With B2GP-PLYP-D3(BJ)//ωB97X-D3(BJ), we obtain for dissociative ionization of gaseous PH2(SH) into PH(SH) + H⁺ + 2 e⁻ by electron impact (remark: not checked against measurements) a thermochemical threshold energy at 0 K of 16.67 eV.